First-principles data

ordered In0.75Ga0.25Se [P3m1, trigonal], under biaxial strain of +1% in the (10-10) plane by MACE-MPA-0+D3(BJ) (machine-learned potential) → strain energy per atom 0.956 meV atom⁻¹, average in-plane stress (σ_xx + σ_yy)/2 (tensile > 0) 0.518 GPa
Ni2CoMg6 [P2, monoclinic], +2% (001) biaxial strain, out-of-plane dimension fixed by GGA-PBEsol → mean NN distance 2.642 Å, min. Co–1NN distance 2.576 Å, longest Co bond length in the first coordination shell 2.696 Å